First-principles data

AgCuSr [#187] | r²SCAN | volume 24.4 Å³ per atom
AuLaYZn [#99] | r²SCAN | formation energy -0.63 eV per atom
paramontroseite VO2 [Pnma], +2% biaxial strain in the (001) plane, other dimensions held | DFT-LDA | density of states within about 0.4 eV of the Fermi level 0.591 states/eV per atom | spin polarisation near the Fermi level 89.71 % | largest spin moment on one atom 1.140 μB
AcBLi₂S₂Se₂ [#42] | r²SCAN | volume 20.4 Å³ per atom